We ran HSE06 on r2SCAN geometries on an O atom (bonded to 1 In and 2 Ga; 3.15 Å from the defect) at an O vacancy (charge +2; the missing O was bonded to 2 In and 1 Ga; nearest metals Ga at 1.9 Å, In at 2.5 Å, In at 2.8 Å, In at 3.2 Å and In at 3.6 Å) in a-InGaO (In:Ga = 2:1) (remark: such values missed their lab check; a learned potential made the glass; includes a lasting rearrangement of the glass) and found that its C_Q (e²qQ/h) of ¹⁷O is 6.05 MHz.